Computed values

According to r2SCAN+rVV10, ordered CsSn0.5Ge0.5Br3(01-15) (R3, no. 146) has a surface energy of 0.19 J/m².
At the DFT-r2SCAN level, MnFe3N4(101) (P-4m2, no. 115) shows a surface energy of 1.52 J/m².
According to r2SCAN+rVV10, CsMgAs (P4/nmm) has an energy of formation of -0.86 eV per atom.
According to r2SCAN+U, a neutral oxygen-site vacancy (V_{O}) in Co3Al2Si3O12 garnet has a change of the net moment by a vacancy of 0.00 μB.
At the r2SCAN+D4 level, Y3SiTe6 (C2/m) shows an energy of formation of -1.18 eV per atom.
According to r2SCAN+rVV10, CrMoO6 (P21/c, no. 14) has an energy of formation of -1.87 eV per atom.
At the DFT-r2SCAN level, a neutral selenium-site vacancy (V_{Se}) in KBa7Bi3Se3 (R3, no. 146) (Se-rich) shows a defect formation energy of 4.95 eV.
According to DFT-r2SCAN, CsTa2WTeSe3S2 (P1, no. 1) has an energy of formation of -1.01 eV per atom.
At the DFT-r2SCAN level, the (01-12) surface of 3R-AgNiO2 (R-3m) (slab: large) shows an adsorption energy of OOH by r2SCAN of 3.93 eV.
According to DFT-r2SCAN, Zr3Ni3Sb4(110) (I-43d, no. 220) has an adsorption energy of whole NH3 in r2SCAN of -1.43 eV.
At the DFT-PBEsol level, MgPdTe (F-43m, no. 216) shows a density of 6.78 g/cm³, an energy above competing phases of -23 meV/atom and a states at Fermi level of 0.07 per eV per atom.
At the HSEsol level, Ca36N11HTe18 (C2) shows a calculated band gap with spin-orbit coupling of 0.96 eV.